Zr8N2O3 [C2/m] | PBEsol (remark: without LO-TO splitting) | highest optical phonon frequency at Γ 563 1/cm
Zn6Cu6Mg [P6/mmm] | PET-MAD-S 1.6 (machine-learned potential) (remark: without LO-TO splitting) | highest optical phonon frequency at Γ 313 1/cm
RuCrNb2 [P4/mmm] | PBEsol (remark: without LO-TO splitting) | highest optical phonon frequency at Γ 280 1/cm
Sn2Cu2Pd [P-6m2] | PET-OMat-S (machine-learned potential) (remark: without LO-TO splitting) | highest optical phonon frequency at Γ 213 1/cm
TlAsSe3 [P21] | PBEsol (remark: without LO-TO splitting) | highest optical phonon frequency at Γ 272 1/cm
Sc4NS [C2/m] | PET-OMat-S (machine-learned potential) (remark: without LO-TO splitting) | highest optical phonon frequency at Γ 435 1/cm
InPdSr [P-62m] | PET-MAD-S 1.6 (machine-learned potential) (remark: without LO-TO splitting) | highest optical phonon frequency at Γ 152 1/cm
Ti2HfTe6 [P-31m] | rVV10 (remark: without LO-TO splitting) | highest optical phonon frequency at Γ 230 1/cm